Within HSE06+D3(BJ), Ta2W3S5Se5 [Cm] is found to have a DOS within ~0.4 eV of EF of 0.144 states/eV per atom.